Computed values

formula; space group; functional; hole effective mass mh* harmonically averaged over directions [m_e]
HfGeO4; P2_1/c; revPBE; 1.910